First-principles data

rev-vdW-DF2 run on the reaction C2* → 2 C* on Al-terminated Al3Ti(110) (remark: not checked against measurements) finished: reaction energy (each species adsorbed separately) = 0.69 eV
r2SCAN+rVV10//rev-vdW-DF2 run on Ir(CO)3_ads + AlH3Cl_ads → IrH(CO)3_ads + AlH2Cl_ads over Ir(111) (remark: this method puts whole depositions too far uphill; a bond is so stretched that an adsorbate may be little more than its pieces) finished: reaction energy (each species adsorbed separately) = 0.21 eV
r2SCAN+rVV10 run on non-crystalline SiO2 with free OH at an areal density of 1.4 nm⁻², etch step (*O)3SiF + HF(g) → (*O)2SiF2 + *OH (HF breaking the Si-O back bond), 1.45 nm² slab cell, reaction at the Si with starting bonds of 1.58 Å to F and 1.63, 1.63 and 1.65 Å to O, of which the 1.65 Å one is cleaved (remark: not checked against measurements; one patch of a glass that a learned potential made; one site of one small amorphous model; other bonds change too; the surface is metastable, as it has a lower form) finished: reaction energy (from the separated reactants to the product) = -2.17 eV
optB88-vdW//rev-vdW-DF2 run on conversion of adsorbed Mo(NH3)Cl4 to adsorbed Mo(HCl)(NH2)Cl3 on Mo/N-terminated β-Mo2N(001) (remark: this method puts whole depositions too far uphill) finished: reaction energy (each species adsorbed separately) = 1.19 eV
RPBE//rev-vdW-DF2 run on CH2C(O)CHC(C)O(ads) → CHC(O)CHC(C)O(ads) + H(ads) on the Rh(211) surface (remark: not checked against measurements) finished: reaction energy (each species adsorbed separately) = 0.39 eV
r2SCAN+rVV10//rev-vdW-DF2 run on reaction Ru(Me-amd)2(CO)2* + O* → Ru(Me-amd)(CO)2* + CH3NC(CH3)(O)NCH3* on Ru(10-15), Me-amd: N,N'-dimethylacetamidinate (remark: this method puts whole depositions too far uphill) finished: reaction energy (each species adsorbed separately) = -0.32 eV
RPBE//rev-vdW-DF2 run on the reaction CH2CHCH2O* + O* → CH2CHCHO* + OH* on Cu(111) (remark: not checked against measurements) finished: reaction energy (each species adsorbed separately) = -0.29 eV
rev-vdW-DF2 run on H atom transfer from adsorbed CH3CH2C to the Si-terminated NiSi2(111) surface, leaving CH3CHC* (remark: not checked against measurements) finished: reaction energy (each species adsorbed separately) = -0.06 eV
RPBE//rev-vdW-DF2 run on AlBr3(ads) → AlBr2(ads) + Br(ads) on the W(110) surface (remark: this method puts whole depositions too far uphill; a pose with a barely broken bond is lower; a bond is so stretched that an adsorbate may be little more than its pieces) finished: reaction energy (each species adsorbed separately) = -0.78 eV
r2SCAN+rVV10 run on amorphous WO3 with 4.1 OH per nm² (a model of tungsten's native oxide), reaction O-H* + Mo(NtBu)2(NMe2)2 → O-Mo(NtBu)2(NMe2)* + HNMe2 (Mo(NtBu)2(NMe2)2 = bis(tert-butylimido)bis(dimethylamido)molybdenum), 1.46 nm² cell (remark: not checked against measurements; one patch of a glass that a learned potential made; other bonds change too; the product isn't quite the equation's) finished: reaction energy (from the separated reactants to the separated products) = -1.69 eV
rev-vdW-DF2 run on SiHF(ads) → SiF(ads) + H(ads) on Si-terminated tetragonal WSi2(112) (remark: not checked against measurements; the surface itself rearranges) finished: reaction energy (each species adsorbed separately) = -0.12 eV
r2SCAN+rVV10 run on clean silicon (001) surface with a 2×1 reconstruction, reaction PH3(g) → PH2* + H* (dissociative adsorption; PH2 goes to the Si atom and H to the Ga atom) at the two atoms of one dimer (bare Si and bare Ga), 2.36 nm² surface cell (remark: not checked against measurements) finished: reaction energy (from the separated reactants to the product) = -1.43 eV
rev-vdW-DF2 run on SiH2Br2(ads) → SiHBr2(ads) + H(ads) on the Mo(110) surface (remark: not checked against measurements) finished: reaction energy (each species adsorbed separately) = -0.03 eV
RPBE//rev-vdW-DF2 run on reaction Co(EtCp)2* → Co(cyclo[C(CHCH3)CHCHCHCH])(EtCp)* + H* on Al/Co-terminated CoAl(110) (remark: this method puts whole depositions too far uphill) finished: reaction energy (each species adsorbed separately) = 0.36 eV
RPBE//rev-vdW-DF2 run on reaction Ni(dmap)* → Ni(CH3N(CH3)CHCH(CH3)O)* + H* on Ni/Si-terminated NiSi(111), dmap: 1-dimethylamino-2-propoxide (remark: this method puts whole depositions too far uphill) finished: reaction energy (each species adsorbed separately) = 0.24 eV
rev-vdW-DF2 run on reaction SiN(C(CH3)(NCH3))(CH3)* → Me-amd* + Si* on Ni-terminated δ-Ni2Si(100) (axes b < a < c), Me-amd: N,N'-dimethylacetamidinate (remark: not checked against measurements; the surface itself rearranges) finished: reaction energy (each species adsorbed separately) = 0.19 eV
r2SCAN+rVV10 run on bare TiN(100), reaction [C4H9S]* + ZrCl4 → Cl* + [C4H9S]ZrCl3* at a full inhibitor layer of butanethiol (bound by BuSH → C4H9S* + ½ H2; 5.6 per nm²), less one molecule per cell,, 1.78 nm² cell (remark: not checked against measurements; other bonds change too; the reference layer relaxed to a lower form) finished: reaction energy (from the separated reactants to the separated products) = 0.83 eV
r2SCAN+rVV10 run on amorphous Al2O3 with 7.2 OH per nm², reaction O-H* + Mo(PhEt)2 → O-Mo(PhEt)(PhEt·H)* (Mo(PhEt)2 = bis(ethylbenzene)molybdenum) at a full inhibitor layer of bis(dimethylamino)dimethylsilane (bound by SiMe2(NMe2)2 + H* → SiC4H12N* + C2H7N; 1.8 per nm²), less one molecule per cell,, 1.11 nm² cell (remark: not checked against measurements; one patch of a glass that a learned potential made; the slab has a lower form) finished: reaction energy (from the separated reactants to the adsorbed products) = -0.25 eV
RPBE//rev-vdW-DF2 run on TiSi(210) surface reaction SiICH3* → SiCH3* + I* (Si-terminated slab, cell edges b < c < a) (remark: not checked against measurements) finished: reaction energy (each species adsorbed separately) = 0.38 eV
optB88-vdW//rev-vdW-DF2 run on SiH2I(ads) → SiH2(ads) + I(ads) on Si-terminated tetragonal MoSi2(112) (remark: not checked against measurements) finished: reaction energy (each species adsorbed separately) = -0.42 eV
optB88-vdW//rev-vdW-DF2 run on reaction Mo(N(CH3)2)* + H* → Mo* + HN(CH3)2* on Si-terminated Mo3Si(110) (remark: this method puts whole depositions too far uphill) finished: reaction energy (each species adsorbed separately) = 0.19 eV
rev-vdW-DF2 run on CH2C(O)CHC(C)O(ads) → CH2C(O)CHCC(ads) + O(ads) on the Co(0001) surface (remark: not checked against measurements) finished: reaction energy (each species adsorbed separately) = -0.54 eV
RPBE//r2SCAN+rVV10 run on otherwise clean Ge(001)-2×1, strained by +1.5% in its plane, reaction H* + H* → H2(g) (recombinative desorption) at the two atoms of one dimer (Ge-H and Ge-H), 2.64 nm² cell (remark: not checked against measurements) finished: reaction energy (to the separated products) = 0.70 eV, reaction energy (to the adsorbed products, before desorption) = 0.73 eV, desorption energy of the gaseous product = -0.03 eV
HSE06-D3(BJ)//r2SCAN+rVV10 run on amorphous Si2N2O with 1.7 NH2, 3.4 OH and 3.4 NH per nm², reaction NH2* + aniline → NHPh* + NH3 (surface group's replacement), 1.18 nm² cell (remark: not checked against measurements; its edge-sharing tetrahedra may be unusually reactive; one patch of a glass that a learned potential made) finished: reaction energy (from the separated reactants to the separated products) = -0.29 eV, reaction energy (from the separated reactants to the adsorbed products, before desorption) = -0.70 eV, desorption energy of the gaseous product = 0.41 eV